| Formula | Space group | Case | Functional | Result | expt. |
|---|---|---|---|---|---|
| MoReSe4 (molybdenum rhenium selenide) | R3m | at the lattice parameters of MoReS4 | DFT-LDA | electronic DOS in a window of about ±0.2 eV centered on the Fermi energy 0.453 states/eV per atom | - |
| TiMoS2Te2 | P-6m2 | - | PBE+D3(BJ) | electronic DOS in a window of about ±0.2 eV centered on the Fermi energy 0.659 states/eV per atom; spin polarisation of the electronic states near the Fermi level 30.92 %; maximum site-projected spin moment 0.202 Bohr magnetons | - |
| bcc Fe | Im-3m | +3% biaxial strain in the (001) plane | GGA-PBEsol | electronic DOS in a window of about ±0.2 eV centered on the Fermi energy 0.964 states/eV per atom; average Fermi velocity 3.824 10⁵ m/s; spin polarisation of the electronic states near the Fermi level 42.00 %; maximum site-projected spin moment 2.229 Bohr magnetons | unstrained Fe (bcc, Im-3m): ordered moment 2.22 μB (for Fe, polarised neutron diffraction) |
| rutile MoO2 | P42/mnm | - | GGA-PBE | electronic DOS in a window of about ±0.2 eV centered on the Fermi energy 0.366 states/eV per atom; spin polarisation of the electronic states near the Fermi level 48.68 %; maximum site-projected spin moment 1.786 Bohr magnetons | - |
| HfTa intermetallic | P4/mmm | at the lattice parameters of NbTa | SCAN | electronic DOS in a window of about ±0.2 eV centered on the Fermi energy 1.274 states/eV per atom | - |
| Fe3Co3Pt2 intermetallic | Pmmm | - | r²SCAN | electronic DOS in a window of about ±0.2 eV centered on the Fermi energy 0.690 states/eV per atom; spin polarisation of the electronic states near the Fermi level -61.24 %; maximum site-projected spin moment 3.064 Bohr magnetons | - |
| PtO2 (platinum oxide) | Fm-3m | - | vdW-DF-cx | electronic DOS in a window of about ±0.2 eV centered on the Fermi energy 0.528 states/eV per atom; average Fermi velocity 4.944 10⁵ m/s; energy relative to the rutile phase 322.2 meV per atom | - |
| Bi2Pd | I4/mmm | - | PBE+D3(BJ) | electronic DOS in a window of about ±0.2 eV centered on the Fermi energy 0.395 states/eV per atom; average Fermi velocity 9.041 10⁵ m/s | - |